Crystal; Space group; System; Functional; Remark; Result
a-InGaZnO4 at a low density of 5.24 g/cm³; -; "In atom (with a share of the trapped electrons; neighbours O at 2.09, 2.19, 2.21 and 2.57 Å; nearest metal In at 2.74 Å; 1.56 Å from the defect) at an O vacancy with one H 3.9 Å away (charge -1; as H on metal; the missing O was bonded to 2 In and 1 Ga; the metals nearest to the vacant site are In at 1.6 Å, In at 2.0 Å, In at 2.9 Å, In at 3.5 Å and Ga at 3.5 Å)"; HSE06 ΔSCF on r2SCAN geometries; "not checked against measurements; a learned potential made the glass; metals trap two of the electrons, and in HSE06 such forms are almost never as stable as charge +1; without the cell's charged background, about 0.2 eV higher per unit of positive charge"; core-level In 3d binding-energy shift (relative to its element's mean in the defect-free film) -0.29 eV
amorphous SiO2 with 4.1 OH/nm²; -; "band of the torsion of OH bonded to Si (mixed with the rock of CH2 bonded to C and N; the higher in wavenumber of 2 such; one mode per cell) at the reacting site after the step O-H* + SiMe3(NC4H8) → O-SiMe2(NC4H8)* + CH4, 1.5 nm² cell"; r2SCAN+rVV10; "one small patch, and a learned potential made the glass; the product may have lower forms"; share of the named motion in the band 46 %
4H-SiC; -; substitutional gold impurity at the silicon site, 4H polytype, charge -1, spin 1, on the hexagonal site of Si, about Cs symmetry, nucleus: C with 4 Si at 1.87 to 1.89 Å, 4.78 Å from the atom with the most spin, mean of 4 alike; r2SCAN on HSE06 geometries; "the ground state is unsure; in a test radical the isotropic part was over 25% off the all-electron value"; "isotropic ¹³C hyperfine coupling a 9.11 MHz; axial ¹³C hyperfine coupling b (A∥ = a + 2b) 2.35 MHz"
bare m-HfO2(-111) surface with HBr added (6.9 per nm²); -; recoil ejection of HBr from the surface, kick along the outward normal to the group HBr as a whole, which has no covalent bonds to the surface and whose Br is outermost, 1.31 nm² cell at 0 K, one trajectory after a recoil of 0.3131 eV; r2SCAN molecular dynamics; -; "force pulling the HBr back (at 61.3 fs) 0.18 eV/Å; force pulling the HBr back (at 131.8 fs) 0.15 eV/Å; force pulling the HBr back (at 220.3 fs) 0.08 eV/Å"
InSb (F-43m) with C replacing 3.12% of the In atoms (4.5×10²⁰ cm⁻³); -; periodic array of neutral dopants, at the undoped r2SCAN+rVV10 lattice, no spin-orbit coupling; LAK on r2SCAN geometries; "not checked against measurements; its carriers are neither clearly free nor bound; the conduction band edge is ill-defined"; "shift on doping of the lowest level into which the conduction band edge splits (minority spin) -0.646 eV; spectral weight of the lowest level into which the conduction band edge splits (minority spin) 46 %; shift on doping of the second-lowest level into which the conduction band edge splits (minority spin) 0.332 eV; spectral weight of the second-lowest level into which the conduction band edge splits (minority spin) 44 %"
amorphous indium gallium zinc oxide (In:Ga:Zn = 2:1:3 in atomic ratio) with interstitial oxygen; -; at a site where it rests at charge 0 as a peroxide ion, with O bonded to Zn at 1.98 Å, Zn at 2.06 Å, Zn at 2.07 Å, and O bonded to Zn at 1.92 Å, In at 2.20 Å; HSE06 hybrid DFT; "a learned potential made the glass; not checked against measurements, and a related check on crystals missed; a single hole may be bound too weakly; one site in one model"; "transition level below conduction band (0/-1) 0.41 eV; transition level below conduction band (-1/-2) 1.18 eV; transition level above valence band (0/-1) 1.82 eV; transition level above valence band (-1/-2) 1.05 eV"
Ni3Si; Pm-3m; nickel atoms randomly occupying silicon lattice sites, 5.8 per 100 lattice sites, or 23% of the Si sites, begun with parallel moments; DFT (PBEsol); -; "typical distance from Si to the nearest Si 3.46 Å; typical distance from Si to the nearest Ni 2.42 Å; typical distance from Ni to the nearest Ni 2.43 Å"
Ga2O3 (amorphous); -; "O atom (bonded to 3 Ga; 2.95 Å from the defect) at an O vacancy holding two H (charge +2; as one H on metal and a hydroxyl; the missing O was bonded to 3 Ga; nearest metals Ga at 1.8 Å, Ga at 1.8 Å, Ga at 2.3 Å, Ga at 2.9 Å and Ga at 3.3 Å)"; HSE06 on r2SCAN geometries; "such values missed their lab check; a learned potential made the glass"; quadrupole coupling C_Q of ¹⁷O -4.23 MHz